Simulation summary

Calculations on YTiHfIr2 (I-4m2) with hybrid DFT (HSE06) yield a density of states within about 0.2 eV of the Fermi level of 0.757 states/eV per atom. Calculations on TiWSe2Te2 (P-6m2) with vdW-DF-cx yield a density of states within about 0.2 eV of the Fermi level of 0.398 states/eV per atom. With DFT (r2SCAN), we obtain for Ta8Pd (I4/mmm) a density of states within about 0.2 eV of the Fermi level of 0.703 states/eV per atom, a shear modulus (Hill average) of 77.05 GPa, a Young's modulus (Hill average) of 205.7 GPa, an elastic constant C11 of 302.1 GPa, an elastic constant C12 of 161.1 GPa and an elastic constant C13 of 161.8 GPa. Calculations on LaIrPt (P-6m2) with GAM yield a density of states within about 0.2 eV of the Fermi level of 0.377 states/eV per atom, a mean Fermi velocity of 1.627 10⁵ m/s, a shear modulus (Hill average) of 34.56 GPa, a Young's modulus (Hill average) of 92.86 GPa, an elastic constant C11 of 193.5 GPa and an elastic constant C12 of 128.3 GPa.